Simulation summary

1. rhombohedral Ti (R-3m, No. 166), -1.6% uniaxial deformation along [1-100]: r2SCAN meta-GGA lattice parameter c 21.13 Å, volumetric mass density 4.607 g/cm³, average distance from each atom to its closest neighbor 2.869 Å, shortest center-to-vertex distance in the Ti coordination polyhedron 2.869 Å, distance from Ti to its farthest first-shell neighbor 2.947 Å, average lateral strain 0.483 % [measured: unstrained Ti (phase not stated): density = 4.51 g/cm³ (one of several solid forms)]
2. orthorhombic Lu2NO (Imma, No. 74): r2SCAN meta-GGA volume 13.0 Å³ per atom